Task: estimate the PBE result for TaAsP [P4/mmm] (1 + 1 superlattice).
Answer: crystal density 10.11 g/cm3, average distance from each atom to its closest neighbor 2.706 Å, lattice parameter a 3.361 Å, unit-cell parameter c 8.339 Å, average distance from As to its 10 nearest neighbors 2.775 Å and average distance from P to its 10 nearest neighbors 2.749 Å

Q: What does PBE give for HfGeZr2O8 [P1] (superlattice, 2/2 stacking)?
A: The crystal density is 6.758 g/cm3, the average distance from each atom to its closest neighbor is 1.968 Å, the lattice parameter a is 5.065 Å, the b is 5.078 Å, the unit-cell parameter c is 10.82 Å and the average distance from Hf to its 7 nearest neighbors is 2.172 Å.

Q: What does PBE give for Mg2Cu4SnSi [P-6m2] (superlattice, 1/1 stacking)?
A: The crystal density is 5.930 g/cm3, the average distance from each atom to its closest neighbor is 2.470 Å, the lattice parameter a is 4.417 Å, the unit-cell parameter c is 7.451 Å, the average distance from Sn to its 14 nearest neighbors is 2.993 Å and the average distance from Si to its 14 nearest neighbors is 2.857 Å.

Q: What does PBEsol give for SnGeS2 [Cmc2_1]?
A: The crystal density is 4.784 g/cm3, the average distance from each atom to its closest neighbor is 2.470 Å, the lattice parameter a is 5.572 Å, the b is 5.655 Å, the unit-cell parameter c is 11.26 Å and the average distance from S to its 6 nearest neighbors is 2.864 Å.